Calculated properties

1. Ta2W3C2N3 (space group P3m1): DFT (PBEsol) formation energy per atom -0.64 eV per atom
2. ZrRuSi (space group No. 189), +3% uniaxial strain parallel to [11-20]: DFT-LDA electronic DOS in a window of about ±0.2 eV centered on the Fermi energy 0.508 states/eV per atom
3. AgCuInGaSe4 (space group I-4): SOGGA V/N 23.9 Å3/atom
4. Mo4Pd3Pt (space group No. 42): MACE-MPA-0 (machine-learned potential) wavenumber of the lowest-lying optical phonon at the Brillouin zone centre (negative if imaginary) 81.75 cm^-1